formula; symmetry; theory; bulk elastic modulus [GPa]
Zr3SSe5; Cm; PET-OMAD-S+D3(BJ) (machine-learned potential); 44
Si6CSnGe4; Cm; SevenNet-0 (machine-learned potential); 70